Calculated properties

| Formula | Symmetry | Case | Method | Remark | Result |
|---|---|---|---|---|---|
| Er-substituted polar orthorhombic HfO2 with Er on 6.25% of cation sites and 1.56% of the O sites vacant to compensate it | - | (111) film at +2% biaxial strain, one quasi-random Hf30Er2O63 cell, uniform polarization reversal with the polar and spacer layers swapping roles | DFT (PBEsol) | not checked against measurements; another path to the same state is lower | switching barrier 72.2 meV per formula unit |
| w-aluminum nitride | - | Ge_Al–Sc_Al pair, charge +1 | r2SCAN meta-GGA | such values missed their lab check, which had only other elements | initial-state Al 2p binding-energy shift from the perfect crystal (one atom 2.7 Å from the defect's centre) 0.55 eV; initial-state Al 2p binding-energy shift from the perfect crystal (one atom 3.4 Å from the defect's centre) 0.56 eV; initial-state Al 2p binding-energy shift from the perfect crystal (one atom 3.5 Å from the defect's centre, the lower in value of 2 sorts there) 0.37 eV; initial-state Al 2p binding-energy shift from the perfect crystal (one atom 3.5 Å from the defect's centre, the higher in value of 2 sorts there) 0.57 eV; initial-state Al 2p binding-energy shift from the perfect crystal (one atom 4.1 Å from the defect's centre, the lower in value of 2 sorts there) 0.32 eV; initial-state Al 2p binding-energy shift from the perfect crystal (mean over 3 atoms 4.1 Å from the defect's centre, the higher in value of 2 sorts there) 0.55 eV |
| oxygen vacancy near the GeO2/Ge(110) interface | - | 0.3 Å into the amorphous GeO2 from interface 1, at a site bonded to 2 Ge | HISS | one site in one model; one charge is only metastable; a charge may be bound only by the small cell; the same calculation in HSE06 missed its lab check | transition level above valence band of Ge (0/-2) 1.39 eV |
| hydrolysis of the Ge-Ge bond in Ge(OH)2F-GeH3 (a cluster model of germanium) in aqueous solution | - | 3 further explicit waters, in pure water, associative path | ωB97M-V/SMD//B3LYP-D4 | this method missed its lab check; ωB97M-V's barriers for Ge and SiGe are far above those from measured etch rates | gas-phase electronic part of the Gibbs energy barrier at 25 °C 117.2 kJ/mol; continuum solvation part of the Gibbs energy barrier at 25 °C 1.8 kJ/mol; zero-point part of the Gibbs energy barrier at 25 °C -0.4 kJ/mol; thermal enthalpy part of the Gibbs energy barrier at 25 °C -1.8 kJ/mol; entropic (-TΔS) part of the Gibbs energy barrier at 25 °C 46.8 kJ/mol |
| clean (110) surface of molybdenum | - | band of the Mo-C stretch of CH3 bonded to Mo and Si (mixed with the skeletal bend at Si bonded to three C and three Mo; symmetric Mo-Si stretch of Si bonded to three C and three Mo; one mode per cell) at the reacting site before the step Cl* + SiMe3* → SiMe3Cl (earlier: SiMe3Cl dissociates at its bond to Cl), 1.1 nm² cell | DFT (PBEsol) | - | mean length of the stretching bonds 2.552 Å |
| Si(100)-(2×1), with one F on each dimer atom | - | F atom (in F4S, which has no bond to the surface; bonded to S; F-S 1.55 Å; one of 2 alike) of reacted SF6 (split into F4S (with no bond to the surface) and 2 × F (on Si)), coverage 0.85 per nm² | HSE06 ΔSCF on r²SCAN+rVV10 geometries | not checked against measurements; other products may be lower; less sure, as electrons probably drifted into a level that the hole pulls down | core-level F 1s binding-energy shift (relative to F bonded to S in gaseous SF6) -0.56 eV |
| amorphous SiO2 on an amorphous InGaZnO4 substrate (structural model 2) | - | O atom (bonded to 2 Si at 1.61 to 1.65 Å with an angle of 142°; 2.7 Å from the defect's centre; 1.0 Å into the amorphous SiO2 from the interface) at an O vacancy with added N (charge 0; spin moment 1 μB; 1.8 Å into the amorphous SiO2 from the interface) in a stack | r²SCAN ΔSCF on HSE06 geometries | atoms' shifts narrowly missed their lab check; one small model of the interface; the mean of any spin-split line | core-level O 1s binding-energy shift (relative to the same atom without the defect) -0.01 eV |
| O vacancy near the interface of amorphous HfO2 on monolayer WSe2 | - | 3.2 Å into the amorphous HfO2 from interface 1, at a site bonded to 3 Hf | HISS | one site in one model; one charge is only metastable; the defect moves or rebonds away from this site; the same calculation in HSE06 missed its lab check | transition level above valence band of monolayer WSe2 (+1/0) 1.86 eV |
| cubic gallium arsenide | - | B_Ga–V_As pair, charge +3, C3v symmetry, atom: the defect's B, with 3 As as neighbours | r2SCAN meta-GGA | - | on-site force constant (stiffest axis, with all other atoms held) 14.2 eV/Å²; on-site force constant (middle axis, with all other atoms held) 14.2 eV/Å²; on-site force constant (softest axis, with all other atoms held) 5.47 eV/Å² |
| polar orthorhombic Hf0.75Zr0.25O2 with Ti substituting for 3.12% of the cations | - | stress-free, one quasi-random Hf23Zr8TiO64 cell, uniform polarization reversal with the polar and spacer layers swapping roles | DFT-LDA | the same calculation in r2SCAN+rVV10 missed its lab check; another path to the same state is lower; real films switch at far lower fields | intrinsic coercive field from the path's steepest slope (forward) 20.2 MV/cm; intrinsic coercive field from the path's steepest slope (backward) 20.5 MV/cm |
| Al2O3 on indium-terminated (001) InP | - | In dangling bond (backed by two P and one O) (charge +1; 0.6 Å into the InP from the interface; nearest its centre are In at 0.0 Å, O at 2.1 Å and O at 2.3 Å) in a stack | PBEsol on HSE06 geometries | atoms' shifts narrowly missed their lab check; one small model of the interface; the defect has rebonded away from its first site | initial-state In 3d binding-energy shift caused by the defect (one atom 0.0 Å from the defect's centre) 0.89 eV; initial-state O 1s binding-energy shift caused by the defect (one atom 2.1 Å from the defect's centre) 0.46 eV; initial-state O 1s binding-energy shift caused by the defect (one atom 2.3 Å from the defect's centre) 0.65 eV; initial-state P 2p binding-energy shift caused by the defect (one atom 2.5 Å from the defect's centre) 0.43 eV; initial-state P 2p binding-energy shift caused by the defect (one atom 2.6 Å from the defect's centre) 0.65 eV; initial-state Al 2p binding-energy shift caused by the defect (one atom 2.9 Å from the defect's centre) 0.44 eV |
| Mo diffusion along the (11-23)[1-100] symmetric tilt grain boundary in hcp Ru | - | - | DFT (PBEsol) | the same calculation in r2SCAN missed its lab check; may depend on the cell's width | migration barrier of the Mo interstitial or interstitialcy (along [11-2-2]) 1.51 eV |
| wurtzite ZnO with Mn on 16.7% of the cation sites | - | stress-free, one quasi-random Zn40Mn8O48 cell | HSE06 hybrid DFT | not checked against measurements | lattice constant a 3.274 Å; lattice constant c 5.249 Å |
| a shorted capacitor of polar (Pca21) Hf0.5Zr0.5O2 (111) between Ru(0001) electrodes | - | 6 cation planes thick, ordered alloy, hcp Ru strained to fit the film, abrupt single-domain model, polarization counted from cubic fluorite, with Mo in place of the metal of the electrode's first plane at its top interface | LDA on r²SCAN+rVV10 geometries | not checked against measurements; such voltages were far off in lab checks, mostly with the wrong sign | built-in voltage (top electron barrier minus bottom, at zero displacement field) -0.54 V |
| surface reaction SiH2Cl2* → SiH2Cl* + Cl* on silicon-terminated tetragonal WSi2(112) precovered with 4.8 CH3/nm² | - | 1.24 nm² cell | rev-vdW-DF2 | not checked against measurements; the surface itself rearranges; the layer rearranges into a higher form than its reference, and a lower one may exist | reaction energy (each species adsorbed separately) 0.41 eV |
| TaN | P-62m | Ti migration by the vacancy mechanism, on Ta's site, paired with a vacancy of Ta | PBEsol on r²SCAN geometries | not checked against measurements; may not be converged with the cell's size | solute-vacancy binding energy (positive if they attract) -0.19 eV |
| β-Si3N4(0001) with 6.0 NH2 and 6.0 NH per nm² | - | reaction N-H* + N-Al(NH2)2* → (N)2Al(NH2)* + NH3 (condensation; following N-H* + AlMe3 → N-AlMe2* + CH4 and then N-AlMe2* + NH3 → N-AlMe(NH2)* + CH4 and then N-AlMe(NH2)* + NH3 → N-Al(NH2)2* + CH4; the grafted Al is bonded to one N and two NH2 of the surface), 1.50 nm² cell | HSE06-D3(BJ)//r²SCAN+rVV10 | - | lowest unoccupied level of the slab (after the step, with any gaseous product gone, relative to vacuum) -0.81 eV |
| Ti(NMe2)4 adsorbed on bare rutile SnO2(110) | - | coverage 0.78 per nm², intact | r²SCAN+rVV10 | at best metastable, as a reacted form is lower in r2SCAN+rVV10 | deformation energy of the surface 1.09 eV; deformation energy of the adsorbate 1.86 eV; interaction energy of the deformed adsorbate and surface -5.59 eV; nonlocal dispersion term of the adsorption energy -1.07 eV |
| monoclinic gallium oxide | - | point defect Be_Ga, tetrahedral Ga site, charge -1 | PBEsol (partly with r²SCAN force constants) + T-matrix | not checked against measurements; the defect's scattering is probably a little low; a charged defect's resonance can depend on the cell's size; the change in the bonds probably reaches beyond the atoms calculated | lowest resonant phonon-scattering frequency (sharp or broad, from the scattering phase shifts) 5.5 THz |
| clean (0001) surface of titanium | - | C atom (in CH3O; bonded to 3 H and O) of reacted MeOH (split into CH3O (on Ti) and H (on Ti)), coverage 0.84 per nm² | r²SCAN on r²SCAN+rVV10 geometries | other products may be lower | Bader charge of C (ground state) 0.37 e; Bader charge of C (with the core hole, counting its charge) -0.64 e; adsorbate's gain of Bader electrons with the core hole (which overstates the charge transfer) 0.46 |
| α-cristobalite SiO2(101) with 4.9 single silanols per nm² | - | band of the bend of OH bonded to Si (the highest in wavenumber of 6 such; one mode per cell) at the reacting site before the step Si-O-H* + HfCl4 → Si-O-HfCl3* + HCl (earlier: SiCl4 binds at O-H and loses Cl as HCl, then H2O replaces the grafted group's Cl with OH, releasing HCl (three times)), 1.6 nm² cell | DFT (PBEsol) | not checked against measurements; rough, from few k-points | infrared intensity (per cell, summed over both in-plane directions) 110 km/mol |
| interstitial O near the interface of amorphous Al2O3 on amorphous In3GaZn2O8 | - | 3.4 Å into the amorphous In3GaZn2O8 from interface 2, bonded to 1 In + 1 O + 1 Zn at charge 0, bonded to 1 In + 2 Zn at charge -2 | r2SCAN meta-GGA | one site in one model; shallow levels aren't counted; the defect moves or rebonds away from this site; its depth differs with its charge | stable charge with the Fermi level at the VBM of amorphous In3GaZn2O8 0.00 e; stable charge with the Fermi level at the CBM of amorphous In3GaZn2O8 -2 e |
| MgCl2 (10-14) | - | ligand transfer Cl* + SiI(CH3)3 → I* + SiCl(CH3)3, which hands I to a top Mg atom (originally bonded to 5 Cl), 1.56 nm² cell | r²SCAN+rVV10 | not checked against measurements | adsorption energy before reaction (negative if bound) -0.63 eV; reaction energy (from the separated reactants to the separated products) -0.01 eV; reaction energy (from the separated reactants to the adsorbed products, before desorption) 0.00 eV |
| clean RuO2(110) | - | etch step *Ru + *OH + HCl(g) → *Ru-Cl + H2O(g) (HCl turning OH into H2O; once the site has reacted with 1 HCl), 1.18 nm² cell | rev-vdW-DF2//r²SCAN+rVV10 | not checked against measurements; a better way to the gas may need less; its electronic state is in doubt; r2SCAN+rVV10's magnetism here may be an artefact | desorption energy of the gaseous product 2.23 eV |
| reaction Ti(CH3CH(CH3)O)4* → Ti(CH3CH(CH2)O)(CH3CH(CH3)O)3* + H* on Si/Ti-terminated C54-TiSi2(131) (axes a < b < c) | - | - | rev-vdW-DF2 | this method missed its lab check | activation barrier from the adsorbed reactant 1.36 eV; energy of the transition state relative to the gas-phase reactant -2.38 eV |
| cubic Y2O3 | Ia-3 | Fe on Y's site, charge +1, spin 2, on the Y site with 6 O at a mean 2.28 Å, about Ci symmetry, nucleus: Y with 6 O at 2.22 to 2.39 Å, 3.43 Å from the atom with the most spin, mean of 2 alike | PBEsol on HSE06 geometries | - | net spin on the atom (in its Voronoi cell) 0.006 electrons |
| amorphous multicomponent oxide with In, Ga and Zn cations in a mole ratio of 3:1:1 | - | O atom (bonded to 3 In at 2.04 to 2.23 Å), defect-free, quenched sample 6 | r2SCAN meta-GGA | such values missed their lab check; a learned potential made the glass | quadrupole coupling C_Q of ¹⁷O 6.24 MHz; field-gradient asymmetry η 0.40 |
| amorphous In-Ga oxide (In:Ga = 2:1) | - | O atom (neighbours In at 2.15 Å (which has 5 O), In at 2.21 Å (5 O), In at 2.22 Å (5 O), In at 2.38 Å (6 O); 2.33 Å from the defect) at an O vacancy (charge 0; the missing O was bonded to 2 In and 1 Ga; nearest metals Ga at 1.6 Å, In at 2.0 Å, In at 2.6 Å, In at 3.1 Å and In at 3.4 Å) | LAK with a full core hole on r²SCAN geometries | such values missed their lab check; a learned potential made the glass | shift of the onset of the O K-edge absorption (relative to the same atom without the defect) -0.16 eV; shift of the centroid of the O K-edge absorption (relative to the same atom without the defect) -0.32 eV |
| interstitial C near SiO2 on the (0001)/(000-1) faces of 4H-SiC, model 3 | - | 5.0 Å into the amorphous SiO2 from interface 2, the C face, (000-1), of 4H-SiC against SiO2, bonded to 1 O + 1 Si at charge +2, bonded to 1 O + 2 Si at charge -2 | HISS | one site in one model; shallow levels aren't counted; includes a wider rearrangement of the stack | stable charge with the Fermi level at the VBM of 4H-SiC 2 e; stable charge with the Fermi level at the CBM of 4H-SiC 0.00 e |
| A-type lanthanum oxide | - | point defect N_O, charge +4, at a 4-fold site of O, C1 but nearly Cs symmetry, atom: the defect's N, with 2 O and 4 La as neighbours | r2SCAN meta-GGA | - | single-atom (Einstein) wavenumber (stiffest axis, with all other atoms held) 860 cm-1; single-atom (Einstein) wavenumber (middle axis, with all other atoms held) 703 cm-1; single-atom (Einstein) wavenumber (softest axis, with all other atoms held) 230 cm-1 |
| ScAl | Pm-3m | Cr migration by the vacancy mechanism, on Al's site, paired with a vacancy of Al | PBEsol on r²SCAN geometries | - | magnetic moment of Cr (in the lowest state) 1.91 μB |
| 4H-SiC(000-1) with one H per top C atom, after an uptake of 2.0 HCl nm⁻² | - | 0.98 nm² cell | r²SCAN+rVV10 | a rebuilt layer, which a real surface needn't reach; from a provisional projection; on the hexagonally stacked one of this polytype's two terraces | mean H-C ICOHP (added H bonded to 1 C) -9.04 eV; mean H-C bond order ICOBI (added H bonded to 1 C) 0.87 |